DFT results

| compound | symmetry | case | theory | minimum H-Cu distance [Å] |
|---|---|---|---|---|
| Cu | Fm-3m | Mg-H pair (Mg on Cu's site and interstitial H), 108-site supercell, 3.09 Å apart, sharing 3 host neighbours, H beside 6 Cu | r2SCAN | 1.82 |